When the (2-11) surface of ScNiPd4Pt8 in P-1 is calculated with DFT-r2SCAN, the work function Φ is 5.20 eV. We ran DFT-PBEsol on the (310) surface of cubic intermetallic HfRe in Pm-3m and found that its work function Φ is 3.84 eV. When the (0001) surface of trigonal titanium tin boride Ti3Sn2B4 in P-3m1 is calculated with DFT-PBEsol, the work function Φ is 4.78 eV. When the (321) surface of T1-Mo5Si3 is calculated with DFT-r2SCAN, the work function Φ is 4.39 eV. We ran DFT-r2SCAN on the (510) surface of Co2SiP in C2/m (no spin) and found that its work function Φ is 5.01 eV. We ran DFT-r2SCAN on the (100) surface of orthorhombic Nb4Ti2Sr2Ba2O13 in Fmm2 and found that its work function Φ is 0.87 eV. When the (0001) surface of rhombohedral titanium gold carbide Ti3Au2C2 in R-3m is calculated with DFT-r2SCAN, the work function Φ is 3.87 eV. When the (111) surface of Heusler AlZrPd2 in Fm-3m is calculated with DFT-r2SCAN, the work function Φ is 4.59 eV. When the (105) surface of tetragonal dysprosium rhodium boride DyRh2B2 in I4/mmm is calculated with DFT-r2SCAN, the work function Φ is 3.38 eV. When the (0001) surface of hexagonal Nb2SiSe2 in P6_3/mmc is calculated with DFT-r2SCAN, the work function Φ is 5.43 eV. We ran DFT-r2SCAN on the (112) surface of orthorhombic tantalum platinum silicide TaPtSi in Pnma and found that its work function Φ is 4.81 eV. We ran r²SCAN+rVV10 on the (30-34) surface of hexagonal Cu3NiCa6Li2As6 in P-62m (spin-restricted) and found that its work function Φ is 3.68 eV.